Computed values

N12 run on CaTiIrIn (space group F-43m) finished: ΔEf = -0.3 eV atom⁻¹
SCAN run on Hf3W3Ge2Si (space group P-62m) (remark: doubtful: it includes the strain energy of another functional's geometry) finished: ΔEf = -0.4 eV atom⁻¹
DFT (PBEsol) run on CdGaSbSe (space group R3m) finished: ΔEf = -0.3 eV atom⁻¹
MACE-MPA-0 (machine-learned potential) run on In3GaPAs3 (space group R3m) finished: ΔEf = -0.2 eV atom⁻¹